Computed values

transition-state theory on rev-vdW-DF2//r2SCAN+rVV10 run on (101) face of α-cristobalite (SiO2) bearing 4.9 silicon–hydrogen bonds per square nanometer, reaction Si-H* + SiMe3(NMe2) → Si-NMe2* + SiHMe3 (SiMe3(NMe2) = (dimethylamino)trimethylsilane), A = 1.63 nm², P = 10 Pa (remark: this method missed its lab check on sticking probabilities) finished: log10 of the net rate per site in s⁻¹, ignoring competing reactions (150 °C) = -16.9, log10 of the net rate per site in s⁻¹, ignoring competing reactions (250 °C) = -14.3, log10 of the net rate per site in s⁻¹, ignoring competing reactions (350 °C) = -12.4, log10 of the net rate per site in s⁻¹, ignoring competing reactions (450 °C) = -11.1
transition-state theory on ωB97M-V//r2SCAN+rVV10 run on a-TiO2 (4.1 OH/nm²), reaction O-H* + HfCl4 → O-HfCl3* + HCl at a full inhibitor layer of ethanol (bound by EtOH + OH* → C2H5O* + H2O; 4.1 per nm²), less one molecule per cell,, A = 1.46 nm², P = 10 Pa (remark: not checked against measurements; from a constrained structure, not a true saddle; one patch of a glass that a learned potential made; the products lie above the transition state; with estimated vibrations) finished: log10 of the net rate per site in s⁻¹, ignoring competing reactions (150 °C) = -1.0, log10 of the net rate per site in s⁻¹, ignoring competing reactions (250 °C) = 2.2, log10 of the net rate per site in s⁻¹, ignoring competing reactions (350 °C) = 3.9
transition-state theory on r2SCAN+rVV10 run on a-HfO2 (6.7 OH/nm²), reaction InMe3 → InMe2* + Me* (InMe3 = trimethylindium), A = 1.19 nm², P = 10 Pa (remark: this method missed its lab check on sticking probabilities; one patch of a glass that a learned potential made; the product can fall back, so it assumes a further step that takes 1 s; the saddle may be that of another motion; with estimated vibrations) finished: log10 of the net rate per site in s⁻¹, ignoring competing reactions (150 °C) = -2.4, log10 of the net rate per site in s⁻¹, ignoring competing reactions (250 °C) = -4.6, log10 of the net rate per site in s⁻¹, ignoring competing reactions (350 °C) = -6.2, log10 of the net rate per site in s⁻¹, ignoring competing reactions (450 °C) = -7.4
transition-state theory on optB88-vdW//r2SCAN+rVV10 run on TiN (100), bare, reaction Ru(tmm)(CO)3 → Ru(tmm)(CO)2* + CO* (Ru(tmm)(CO)3 = tricarbonyl(trimethylenemethane)ruthenium) at a full inhibitor layer of hexanethiol (bound by HexSH → C6H13S* + ½ H2; 5.6 per nm²), A = 1.78 nm², P = 10 Pa (remark: not checked against measurements; from a constrained structure, not a true saddle; its electronic state is in doubt; other bonds change too; the final products' energy is unknown; with estimated vibrations) finished: log10 of the net rate per site in s⁻¹, ignoring competing reactions (150 °C) = -84.7, log10 of the net rate per site in s⁻¹, ignoring competing reactions (250 °C) = -68.9, log10 of the net rate per site in s⁻¹, ignoring competing reactions (350 °C) = -58.2